{"compound": "Y-Rh-Ir compound Y2RhIr", "space_group": "P4/mmm, tetragonal", "method": "DFT-r2SCAN", "formation enthalpy [eV atom⁻¹]": -0.88}
{"compound": "C11H12N2O9", "space_group": "P-1", "method": "r²SCAN+rVV10", "formation enthalpy [eV atom⁻¹]": -0.37}
{"compound": "VMo2B2 (vanadium molybdenum boride)", "space_group": "P4/mbm, tetragonal", "method": "DFT-r2SCAN", "formation enthalpy [eV atom⁻¹]": -0.62}
{"compound": "Ba-Mg-Au-Zn compound BaMg2AuZn", "space_group": "I4mm, tetragonal", "method": "DFT-r2SCAN", "formation enthalpy [eV atom⁻¹]": -0.40}